Calculations on Al diffusion along the Σ5(210)[001] STGB in fcc Cu with GGA-PBEsol (remark: the same calculation in r2SCAN missed its lab check) yield a relative energy of substitutional Al, referenced to the most stable Al state there of 0.00 eV, a ΔE(Al_Cu–V_Cu) vs. the lowest-energy Al configuration there of 0.31 eV and an energy of the Al interstitial/interstitialcy relative to the lowest-energy Al configuration there of 0.32 eV.